{"compound": "gaseous CoCl2(C2H4)", "method": "ωB97M-V//PBE0-D3(BJ)", "electronic ground-state spin multiplicity": 4}
{"compound": "an O vacancy near the interface of amorphous Al2O3 on amorphous InGaZn4O7", "system": "3.0 Å into the amorphous Al2O3 from interface 2, at a site bonded to 3 Al, Fermi level at the VBM of amorphous InGaZn4O7, against O2 molecules", "method": "r2SCAN", "remark": "one site in one model; includes a wider rearrangement of the stack; not converged with the cell's size; a lower structure may be missing; not checked against measurements", "formation energy, charge state +2 [eV]": 2.14}
{"compound": "gaseous NH2", "system": "name: amino radical", "method": "ωB97M-V without VV10//ωB97X-D3(BJ)", "permanent electric dipole moment [D]": 1.80}
{"compound": "baddeleyite-type HfO2", "system": "vacant O site next to a vacant Hf site (Va_{O}–Va_{Hf}), most stable configuration of each charge state", "method": "HSE06", "remark": "the supercell may bias an open shell's anisotropy; a doubtful electronic state; not checked against measurements", "hydrostatic strain-induced shift in formation energy for charge state q = -3 at ΔV/V = -1.5%, with EF at the valence band maximum [meV]": 149, "hydrostatic strain-induced shift in formation energy for charge state q = -3 at ΔV/V = +1.5%, with EF at the valence band maximum [meV]": -110, "formation enthalpy change of the defect in charge state -3 with -2% equibiaxial strain in the (001) plane, Fermi energy at the valence-band edge [meV]": 282, "formation enthalpy change of the defect in charge state -3 with +2% equibiaxial strain in the (001) plane, Fermi energy at the valence-band edge [meV]": -330, "formation energy relative to the unstrained crystal at -1% strain under [100] uniaxial stress, charge -3, Fermi energy at the valence band edge [meV]": 151, "formation energy relative to the unstrained crystal at +1% strain under [100] uniaxial stress, charge -3, Fermi energy at the valence band edge [meV]": -159}
{"compound": "Mo impurity at the hcp-Ru Σ13(31-40)[0001] STGB", "system": "substitutional at a Ru site 2.2 Å from the GB plane, one solute per 0.83 nm²", "method": "r2SCAN", "remark": "this method missed its lab check", "segregation energy from substitutional solution in bulk ruthenium (negative when the solute is bound) [eV]": -0.24}
{"compound": "amorphous In-Ga oxide (In:Ga = 2:1)", "system": "In atom (bonded to 5 O; 3.90 Å from the defect) at interstitial H (charge -1; as H on metal; nearest metals Ga at 1.5 Å, Ga at 2.6 Å, Ga at 2.9 Å, In at 2.9 Å and In at 3.3 Å)", "method": "LAK on r2SCAN geometries", "remark": "such values missed their lab check, which had only other elements; a learned potential made the glass; usually not the lowest form at this charge; includes a lasting rearrangement of the glass; the sign means little, as η is near 1", "nuclear quadrupole interaction constant C_Q(¹¹⁵In) [MHz]": 242}
{"compound": "clean (0001)-oriented α-Al2O3 surface", "system": "surface Al atom (bonded to 3 O, and to C of the adsorbate; 0.3 Å above the adsorbate-free surface's top heavy atom) beside intact adsorbed benzene, adsorbed at a surface density of 0.73 × 10¹⁴ per cm²", "method": "r2SCAN ΔSCF on r2SCAN+rVV10 geometries", "remark": "its calibration, in a metal, may not carry over", "Al 2p3/2 core ionization energy (relative to the vacuum level of the surface with no adsorbate, calibrated using one experimental peak) [eV]": 78.55}
{"compound": "gas-phase dissociative electron attachment e⁻ + WCl5(SMe2) → WCl4(SMe2)⁻ + Cl", "method": "B2GP-PLYP-D3(BJ)//ωB97X-D3(BJ)", "remark": "not checked against measurements", "thermodynamic energy threshold E_thr at 0 K [eV]": 0.82}